First-principles data

formula, symmetry, case, method, remark, result
V2Sr2O7, #12, "substitutional molybdenum on the vanadium site (Mo_{V}), at the chemical potential limit most favorable to the defect", r2SCAN with HSE06 band edges, -, energy of formation for net charge +1 with the electron chemical potential at the VBM -1.82 eV; energy of formation for net charge 0 with the electron chemical potential at the VBM 1.99 eV
SnK4O4, #2, "substitutional aluminum on the tin site (Al_{Sn}), at the chemical potential limit most favorable to the defect", r2SCAN with HSE06 band edges, -, energy of formation for net charge 0 with the electron chemical potential at the VBM 0.33 eV
WLa6O12, #148, "native tungsten interstitial (W_{i}), at the chemical potential limit most favorable to the defect", r2SCAN with HSE06 band edges, further charges may be stable, energy of formation for net charge +6 with the electron chemical potential at the VBM -14.21 eV; energy of formation for net charge +5 with the electron chemical potential at the VBM -11.77 eV; energy of formation for net charge +4 with the electron chemical potential at the VBM -9.21 eV; energy of formation for net charge +3 with the electron chemical potential at the VBM -6.04 eV; energy of formation for net charge +2 with the electron chemical potential at the VBM -2.73 eV; energy of formation for net charge +1 with the electron chemical potential at the VBM 0.69 eV
CrO3, Ama2, "O vacancy, site 4b at 0.25 0.28 0.13, in equilibrium with the phases into which the crystal would decompose", r2SCAN+rVV10 with HSE06 band edges, further charges may be stable, energy of formation for net charge +1 with the electron chemical potential at the VBM -1.04 eV; energy of formation for net charge 0 with the electron chemical potential at the VBM 0.94 eV
TiCaTeO6, #149, "antisite tellurium on the titanium sublattice (Te_{Ti}), at the chemical potential limit most favorable to the defect", r2SCAN with HSE06 band edges, further charges may be stable, energy of formation for net charge +2 with the electron chemical potential at the VBM -4.49 eV; energy of formation for net charge +1 with the electron chemical potential at the VBM -1.30 eV; energy of formation for net charge 0 with the electron chemical potential at the VBM 1.55 eV
InScO3, #148, "substitutional chlorine on the oxygen site (Cl_{O}), at the chemical potential limit most favorable to the defect", r2SCAN with HSE06 band edges, -, energy of formation for net charge +1 with the electron chemical potential at the VBM -1.11 eV
In2BaO4, #11, "native barium interstitial (Ba_{i}), at the chemical potential limit most favorable to the defect", r2SCAN with HSE06 band edges, further charges may be stable, energy of formation for net charge +2 with the electron chemical potential at the VBM -3.20 eV; energy of formation for net charge +1 with the electron chemical potential at the VBM 0.38 eV; energy of formation for net charge 0 with the electron chemical potential at the VBM 4.06 eV
2H-WSe2, -, "interstitial boron (B_{i}), at the chemical potential limit most favorable to the defect", r2SCAN+rVV10 with HSE06 band edges, further charges may be stable, energy of formation for net charge +2 with the electron chemical potential at the VBM 3.46 eV; energy of formation for net charge +1 with the electron chemical potential at the VBM 2.58 eV; energy of formation for net charge 0 with the electron chemical potential at the VBM 3.16 eV; energy of formation for net charge -1 with the electron chemical potential at the VBM 3.96 eV
SrBa5O6, #12, "substitutional potassium on the barium site (K_{Ba}), 4g (0, 0.34, 0), in the defect's most favourable growth limit", r2SCAN with HSE06 band edges, -, energy of formation for net charge 0 with the electron chemical potential at the VBM 0.55 eV
double perovskite NbInBa2O6, -, "substitutional titanium on the niobium site (Ti_{Nb}), at the chemical potential limit most favorable to the defect", r2SCAN with HSE06 band edges, further charges may be stable, energy of formation for net charge 0 with the electron chemical potential at the VBM 0.97 eV; energy of formation for net charge -1 with the electron chemical potential at the VBM 1.91 eV
Ca4GeN4, P21/c, "Ca on Ge's site, in the growth that favours it most", r2SCAN with HSE06 band edges, -, energy of formation for net charge -1 with the electron chemical potential at the VBM 4.70 eV; energy of formation for net charge -2 with the electron chemical potential at the VBM 6.20 eV
kyanite-type Al2GeO5, -, "antisite aluminum on the germanium sublattice (Al_{Ge}), 2i site at (0.31, 0.29, 0.67), under the growth conditions most favorable for the defect", r2SCAN with HSE06 band edges, further charges may be stable, energy of formation for net charge 0 with the electron chemical potential at the VBM 1.61 eV; energy of formation for net charge -1 with the electron chemical potential at the VBM 3.42 eV
Na4CdU3N8, R-3m, "Nb on U's site, in equilibrium with the phases into which the crystal would decompose", r2SCAN with HSE06 band edges, -, energy of formation for net charge -1 with the electron chemical potential at the VBM 1.94 eV
NbBaSbO6, #163, "antisite antimony on the niobium sublattice (Sb_{Nb}), at the chemical potential limit most favorable to the defect", r2SCAN with HSE06 band edges, "Its formation energy is below zero at every Fermi level, so either the crystal takes up this defect in bulk, or a competing phase that would limit it isn't listed", energy of formation for net charge 0 with the electron chemical potential at the VBM -0.49 eV
SnI4O12, #2, "native tin interstitial (Sn_{i}), at the chemical potentials of the host's decomposition phases", r2SCAN+rVV10 with HSE06 band edges, further charges may be stable, energy of formation for net charge +3 with the electron chemical potential at the VBM -0.67 eV; energy of formation for net charge +2 with the electron chemical potential at the VBM 0.96 eV
cuspidine-type Ga2Pr4O9, -, "antisite praseodymium on the gallium sublattice (Pr_{Ga}), crystallographic site 4e at (0.15, 0.19, 0.62), synthesis conditions most favoring the defect", r2SCAN with HSE06 band edges, further charges may be stable, energy of formation for net charge 0 with the electron chemical potential at the VBM 2.00 eV